rhombohedral ZnSi4P4Br2 (R-3m, No. 166), temperature: 300; r2SCAN+rVV10; direction-averaged phonon thermal conductivity of the isotopically pure crystal at 300 K from the Boltzmann transport equation with r2SCAN 21.21 W m-1 K-1; r2SCAN BTE mode-averaged phonon linewidth normalized by frequency at 300 K 1.9 %; wave-like tunneling fraction of the lattice thermal conductivity at 300 K from the Boltzmann transport equation with r2SCAN 1 %; four-phonon scattering rate of heat-carrying phonons normalized to their total rate at 300 K (Boltzmann equation, r2SCAN functional) 14 %; cutoff MFP giving half of the total lattice thermal conductivity at 300 K by the BTE with the r2SCAN meta-GGA 74.7 nm